Simulation summary

r²SCAN gives BBeLa (space group P6_3/mmc) a theoretical band gap Eg of 0.00 eV.